First-principles data

crystal  system  method  remark  initial-state ΔBE(O 1s) vs. the O mean in the defect-free film [eV]  initial-state contribution to the O 1s binding energy shift, referenced to the same atom with no defect present [eV]
low-density non-crystalline InGaZnO₄ (mass density 4.75 g/cm³)  O atom (bonded to 1 In, 1 Ga and 1 Zn; 1.59 Å from the defect) at interstitial H (charge -1; as a hydroxyl; nearest metals Ga at 2.4 Å, Zn at 2.7 Å, In at 2.7 Å, In at 2.9 Å and Ga at 2.9 Å)  r2SCAN  not checked against measurements; a learned potential made the glass; it may ionize in a larger cell; metals trap two of the electrons, and in HSE06 such forms are almost never as stable as charge +1; without the cell's charged background, about 0.2 eV higher per unit of positive charge; with the core hole its sign may differ  -0.33  -0.58